DFT results

Hf5 Ru6 Ta1 [Immm] by r²SCAN -> volume 16.6 Å³/atom
Cr2 Mo1 W3 [P4/mmm] by GGA-PBEsol -> volume 14.2 Å³/atom
As1 Bi1 Ga3 In1 Sb2 [Fmm2] by GGA-PBEsol -> volume 29.2 Å³/atom
NiAu2Ga2 [P3m1] by PET-OMat-S (machine-learned potential) -> volume 17.2 Å³/atom